DFT results

barium titanium oxide(001) surface [C2/c, monoclinic], d_slab = 11.9 Å; DFT (PBEsol); CBM depth below vacuum: 1.67 eV [measured: BaTiO3 (phase not stated): electron affinity 3.82 eV (conduction band minimum relative to vacuum)]
silicon diselenide [P-4m2, tetragonal], two-dimensional crystal, thickness of 3 layers; r2SCAN+D3(BJ); CBM depth below vacuum: 3.68 eV
CsNa2H2F(010) surface [Immm, orthorhombic], d_slab = 9.2 Å; HISS+SOC; CBM depth below vacuum: 0.59 eV
Li3SbNi2O6(010) surface [C2/m, monoclinic], d_slab = 8.9 Å; HISS; CBM depth below vacuum: 1.97 eV
sodium zirconium chloride [R-3, rhombohedral], two-dimensional crystal, 1-layer; r2SCAN+D3(BJ)-ATM; CBM depth below vacuum: 4.26 eV
CuGaOS [P21/c], (001) surface, 14.7 Å film; r2SCAN+rVV10; CBM depth below vacuum: 3.99 eV
NiAs-type MgSe [P63/mmc], (10-10) surface, 10.0 Å film; BEEF-vdW; CBM depth below vacuum: 4.36 eV
HgZnS2(11-20) surface [R3m, rhombohedral], d_slab = 5.9 Å; DFT (r2SCAN); CBM depth below vacuum: 4.17 eV